First-principles data

MoO2Cl* → MoOCl* + O* on Mo(111) by harmonic transition-state theory on rev-vdW-DF2 (remark: this method missed its lab check on barriers) → log₁₀ of the forward rate constant kf (s⁻¹) at 200 °C 3.6, log₁₀ of the forward rate constant kf (s⁻¹) at 300 °C 5.3, log₁₀ of the forward rate constant kf (s⁻¹) at 400 °C 6.5, log₁₀(k_−1/s⁻¹), reverse step, per site with θ = 1 for each reacting adsorbate, T = 300 °C 7.7
reaction Ti(N(CH3)2)(Cp)* → Ti(Cp)* + N(CH3)2* on Si-terminated C54-TiSi2(111) by harmonic transition-state theory on RPBE//rev-vdW-DF2 → log₁₀ of the forward rate constant kf (s⁻¹) at 200 °C 10.5, log₁₀ of the forward rate constant kf (s⁻¹) at 300 °C 11.0, log₁₀ of the forward rate constant kf (s⁻¹) at 400 °C 11.3, log₁₀(k_−1/s⁻¹), reverse step, per site with θ = 1 for each reacting adsorbate, T = 300 °C 4.7
SiH2OC(CH3)(CHC(CH3)(O))* → SiH2* + acac* on Ir(111), acac: acetylacetonate by harmonic transition-state theory on RPBE//rev-vdW-DF2 (remark: a pose with a barely broken bond is lower; only an estimate, as no saddle converged; further bonds break past the saddle) → log₁₀ of the forward rate constant kf (s⁻¹) at 200 °C 13.0, log₁₀ of the forward rate constant kf (s⁻¹) at 300 °C 13.1, log₁₀ of the forward rate constant kf (s⁻¹) at 400 °C 13.1
reaction Rh(acac)(cod)* → Rh(acac)* + cod* on Rh(111), acac: acetylacetonate, cod: 1,5-cyclooctadiene by harmonic transition-state theory on RPBE//rev-vdW-DF2 (remark: the path may rise further; only an estimate, as no saddle converged; the reactant is unbound in this method, so this means little) → log₁₀ of the forward rate constant kf (s⁻¹) at 200 °C -7.0, log₁₀ of the forward rate constant kf (s⁻¹) at 300 °C -3.3, log₁₀ of the forward rate constant kf (s⁻¹) at 400 °C -0.7
CH3C(C)CH(ads) → CH3CC(ads) + CH(ads) on mixed-terminated (Al/Ni) NiAl(110) by harmonic transition-state theory on RPBE//rev-vdW-DF2 → log₁₀ of the forward rate constant kf (s⁻¹) at 200 °C 1.0, log₁₀ of the forward rate constant kf (s⁻¹) at 300 °C 3.2, log₁₀ of the forward rate constant kf (s⁻¹) at 400 °C 4.7, log₁₀(k_−1/s⁻¹), reverse step, per site with θ = 1 for each reacting adsorbate, T = 300 °C 3.8
reaction Ru(acac)3* → Ru(acac)2* + acac* on Al-terminated RuAl(100), acac: acetylacetonate by harmonic transition-state theory on optB88-vdW//rev-vdW-DF2 (remark: the same calculation in rev-vdW-DF2 missed its lab check on barriers; the path may rise further; only an estimate, as no saddle converged) → log₁₀ of the forward rate constant kf (s⁻¹) at 200 °C 7.9, log₁₀ of the forward rate constant kf (s⁻¹) at 300 °C 8.9, log₁₀ of the forward rate constant kf (s⁻¹) at 400 °C 9.6, log₁₀(k_−1/s⁻¹), reverse step, per site with θ = 1 for each reacting adsorbate, T = 300 °C -29.0, log10 γ at 300 °C, γ = reaction probability per gas-surface collision 0.0
reaction Me-amd* → CH3CNCH3* + CH3N* on Si-terminated IrSi(011) (axes b < a < c), Me-amd: N,N'-dimethylacetamidinate by harmonic transition-state theory on optB88-vdW//rev-vdW-DF2 (remark: the same calculation in rev-vdW-DF2 missed its lab check on barriers) → log₁₀ of the forward rate constant kf (s⁻¹) at 200 °C 2.0, log₁₀ of the forward rate constant kf (s⁻¹) at 300 °C 3.9, log₁₀ of the forward rate constant kf (s⁻¹) at 400 °C 5.2, log₁₀(k_−1/s⁻¹), reverse step, per site with θ = 1 for each reacting adsorbate, T = 300 °C 8.6
the reaction Pt(MeCp)(CH3)2* → Pt(MeCp)(CH3)* + CH3* on Pt(111) by harmonic transition-state theory on optB88-vdW//rev-vdW-DF2 (remark: the same calculation in rev-vdW-DF2 missed its lab check on barriers) → log₁₀ of the forward rate constant kf (s⁻¹) at 200 °C 5.3, log₁₀ of the forward rate constant kf (s⁻¹) at 300 °C 6.6, log₁₀ of the forward rate constant kf (s⁻¹) at 400 °C 7.5, log₁₀(k_−1/s⁻¹), reverse step, per site with θ = 1 for each reacting adsorbate, T = 300 °C 3.1